DFT results

PET-OMat-S (machine-learned potential) gives AuCoO2 [R-3m] a cell volume per atom of 11.2 A^3/atom.